Relaxed structures from a DFT study of the aqueous cleavage of the Zn-O bond of Zn(OH)(H2O)2-OZn(OH)(H2O)2 (a cluster model of an oxide of In, Ga, Zn or Sn, such as IGZO or ITO) by NH3; 3 further explicit waters

They can include metastable forms and fragments. Learned potentials proposed many of the starting structures.

The reactants' complex (19 H, 1 N, 10 O and 2 Zn atoms, singlet), relaxed in B3LYP-D4 in a continuum of water:
32
pbc="F F F"
O 3.387 0.836 1.291
Zn 1.958 1.1 0.046
O 0.373 2.143 0.851
O 2.184 2.196 -1.647
O 0.965 -0.502 -0.587
Zn -0.579 0.086 -1.785
O -1.572 1.162 -0.438
O -1.638 -1.39 -2.493
O 0.396 1.24 -3.081
N -2.729 -2.61 -0.416
O -2.322 -0.555 1.489
O 2.028 0 3.408
O 0.25 -1.493 1.852
H 3.886 1.652 1.439
H 0.25 1.943 1.792
H -0.485 1.81 0.367
H 3.044 2.083 -2.08
H -1.425 -0.872 1.754
H -2.197 1.793 -0.822
H -1.112 -1.954 -3.078
H -2.283 -2.178 -1.308
H 1.436 1.835 -2.329
H -0.177 1.92 -3.463
H -2.668 -1.904 0.356
H -2.221 -3.457 -0.142
H -3.709 -2.856 -0.587
H 1.547 -1.127 -1.043
H -2.124 0.128 0.79
H 2.58 0.37 2.652
H 0.836 -0.977 2.453
H 0.513 -1.193 0.943
H 1.607 0.772 3.815
